Computed values

Ti<sub>4</sub>Co<sub>7</sub>Ge<sub>6</sub> [Im-3m], neutral Co<sub>Ge</sub> defect, relative to the pure elements, supercell of 34 atoms | PBE | defect formation energy: 1.3 eV
Si3Ge2Sn [Imm2], (100) surface, 4.0 Å film, hydrogen-capped | LDA | electron affinity: 3.3 eV